DFT results

compound; symmetry; case; theory; remark; result
hexagonal DyH₃; -; mobile electrons; r2SCAN + SOC; The undoped crystal's own electrons and holes change the coefficient by 10 μV/K or more up to 10¹⁹ per cm³ at 300 K, up to 10²⁰ at 600 K and up to 10²⁰ at 900 K, and the second set's often at heavier doping and lower temperature too. Those values, of which some even have their sign reversed, hang on the gap, and on giving electrons and holes the same relaxation time. r2SCAN can close a real gap. In the DFT code and without spin-orbit coupling, HSE06 gives these bands a gap of 0.22 eV; "maximum S²σ/τ at 600 K for abs(S) ≥ 100 μV/K 6.5 ×10¹⁰ W/(m K² s); maximum S²σ/τ at 900 K for abs(S) ≥ 100 μV/K 12 ×10¹⁰ W/(m K² s)"
Ba₃Fe₂Ge₄O₁₄; C2; -; r2SCAN+U and HSE06; signs depend on the cell's orientation; "piezo coefficient d34 3.8 pC/N; piezo coefficient d36 16.2 pC/N"
MgCd₄Te₅; I-4m2; -; r2SCAN and r2SCAN+rVV10; -; "electronic part of the relative permittivity (εel) 6.86; ionic contribution to the dielectric constant 2.82; refr. index 2.62; linear birefringence 0.018; below-gap reflectance 0.200; αe 54.3 Å³ per formula unit"
Cr₂O(PO₄); C2/c; at 300 kelvin; r2SCAN+U; -; "phonon frequency below which 50% of the heat is carried for a grain size of 100 nm 125 1/cm; phonon frequency below which 90% of the heat is carried for a grain size of 100 nm 297 1/cm"